{"formula": "Nb11In5O30", "sg": "R3m", "xc": "r²SCAN", "volume [Å³/atom]": 14.9}
{"formula": "Cs2BiSb", "sg": "P212121", "xc": "r2SCAN+rVV10", "volume [Å³/atom]": 47.7}
{"formula": "Mo2V2O11", "sg": "P1", "xc": "r2SCANh", "volume [Å³/atom]": 13.1}
{"formula": "Sn6InZnCo12MnZr7", "sg": "Imm2", "xc": "r²SCAN", "volume [Å³/atom]": 16.3}